Computed values

Compound & Symmetry & System & Theory & Surface energy per unit area [J/m2] \\
\hline
(100)-oriented CsCdInP2 surface & C2/m, monoclinic & 20.5 Å thick film & MACE-MPA-0+D3(BJ) (machine-learned potential) & 0.45 \\
(001)-oriented B-Ta2O5 surface & - & 10.7 Å thick film & SevenNet-l3i5+D3(BJ) (machine-learned potential) & 1.70 \\